compound; symmetry; case; functional; remark; result
Ta2C; P-3m1; O trapped at a vacancy of Ta, O next to 5 Ta and 1 C, host C displaced off the lattice sites; r2SCAN; not checked against measurements; "Eb of interstitial O to the vacancy (no ZPE, Eb > 0 for attraction) 1.43 eV; vacancy trapping energy of interstitial oxygen with zero-point correction (positive when trapping is favorable) 1.47 eV"
niobium mononitride; P-6m2; O at a vacancy trap on the Nb sublattice, O coordination: 2 Nb + 4 N; RPBE on rescaled r²SCAN geometries; not checked against measurements; "Eb of interstitial O to the vacancy (no ZPE, Eb > 0 for attraction) 0.93 eV; zero-point-corrected vacancy binding energy E_bind of interstitial O (ZPE from r2SCAN, positive when binding is favorable) 0.96 eV"